Calculated properties

With HSE06 hybrid DFT, we obtain for Cs₂RbTlF₆ [Fm3̄m] a calculated electronic band gap of 5.75 eV. With HSE06 hybrid DFT, we obtain for C8H8CdN4S2 [C2/c] a calculated electronic band gap of 4.37 eV. With HSE06 hybrid DFT, we obtain for C₄H₁₅N₅O₅S [P1̄] a calculated electronic band gap of 5.79 eV. Calculations on Sc4GeC2 [Cmcm] with HSE06 hybrid DFT yield a calculated electronic band gap of 0.00 eV.